Formula & Space group & Method & Result \\
\hline
Sr$_{2}$Ca$_{2}$Mn$_{3}$O$_{9}$ & Imm2 & r2SCAN meta-GGA & density 4.77 g/cm³; energy above competing phases 40 meV/atom; cohesive energy 5.36 eV/atom \\
La$_{2}$ZnTiO$_{6}$ & C2/m & HSE06 hybrid DFT & formation energy -3.10 eV/atom \\
CuCr$_{2}$Se$_{2}$SCl & P4$_{1}$ & r2SCAN meta-GGA & computed band gap 0.69 eV \\
fergusonite GdNbO$_{4}$ & - & r2SCAN meta-GGA & energy given off on taking up solid Si 1.03 eV per Si atom; mass that the first step takes up as Si 16.5 % \\